DFT results

At the DFT (PBEsol) level, a neutral Ir vacancy in IrBiTe (P213) (48-atom cell, from the pure elements) shows a defect formation energy of 1.82 eV.
At the HSE06 hybrid DFT level, the (11-20) surface of LaYS2 (R-3m) (5.9 Å film) shows a density of electronic states g(E) within roughly 0.2 eV on either side of the Fermi level of 0.429 states/eV per atom.
At the r2SCAN meta-GGA level, ScV3Ru4 (No. 123) shows a unit cell dimension a of 4.284 Å, a c lattice constant of 6.081 Å, a theoretical density of 8.959 g cm⁻³, an average nearest-neighbor distance of 2.613 Å and a mean separation ⟨d⟩ between vanadium and its 8 closest neighbors of 2.618 Å.
According to BLYP, the (101) surface plane of SrCa2Ga2 (No. 127) (t_film = 7.7 Å) (remark: doubtful) has a density of electronic states g(E) within roughly 0.2 eV on either side of the Fermi level of 0.672 states/eV per atom.
According to r2SCAN meta-GGA, a neutral Sr monovacancy in SrPdSb (No. 109) (calculated in a cell of 30 atoms) has an avg. 1NN radial relaxation around the defect (+ outward, − inward) of -0.010 Å and a max. displacement of host atoms of 0.077 Å.
At the DFT (PBEsol) level, ZrTi5Ge3 (Amm2) shows an E_f of -0.64 eV atom⁻¹.
According to r2SCAN meta-GGA, the (110) surface plane of LaScAgGa (No. 216) (t_film = 7.6 Å) has a density of electronic states g(E) within roughly 0.2 eV on either side of the Fermi level of 0.901 states/eV per atom.
At the rVV10 level, B replacing N (3-fold site) in hexagonal W2N3 (substitution level 1/24) shows a density of electronic states g(E) within roughly 0.4 eV on either side of the Fermi level of 0.248 states/eV per atom.
At the vdW-DF level, the neutral C interstitial in RhCo3 (No. 194) (24-atom supercell, Co-rich conditions) (remark: doubtful: it includes the strain energy of another functional's geometry) shows a defect formation energy of 1.32 eV.
According to HISS, a neutral Sn vacancy (10-fold site) in PtNi2Sn4 (R-3m) (28-atom cell) has a density of electronic states g(E) within roughly 0.4 eV on either side of the Fermi level of 0.286 states/eV per atom.
At the r2SCAN meta-GGA level, the (100) surface plane of Pd2Al (No. 62) (t_film = 8.1 Å) shows an average nearest-neighbor distance of 2.549 Å, a height difference between the highest and lowest nuclei in the film of 7.347 Å and a shortest interatomic distance d_min of 2.506 Å.
At the DFT-LDA level, Sc replacing Al in ZnAl2O4 spinel (No. 227) (substitution level 1/16) (remark: doubtful: it includes the strain energy of another functional's geometry) shows a substitutional energy of -0.55 eV.